DFT results

When the reaction P(SiH3)3(g) + Cl* → P(SiH3)2* + SiH3Cl(g) (exchange with a surface group; the two bonds swap partners) at a surface Si atom on Cl-covered Si(110) (1.25 nm² cell) is calculated with RPBE//r2SCAN+rVV10 (remark: not checked against measurements; includes the strain of a crowded layer; the saddle may be that of another motion), the activation barrier relative to the adsorbed state is 4.83 eV, the ETS − E(separated reactants) is 5.04 eV, the reverse barrier from the adsorbed products is 3.73 eV and the ΔE‡_overall, largest rise from any state to a subsequent one, desorption step included is 5.04 eV.
When the reaction O-H* + Ge2H6 → O-GeH3* + GeH4 on dried amorphous SiO2, with strained, exposed Si and 1.4 free OH per nm² (1.45 nm² cell) is calculated with optB88-vdW//r2SCAN+rVV10 (remark: r2SCAN+rVV10 missed its lab check on barriers; one patch of a glass that a learned potential made; the slab has a lower form), the activation energy from the adsorbed state is 2.07 eV and the energy of the transition state with respect to the separated reactants is 1.39 eV.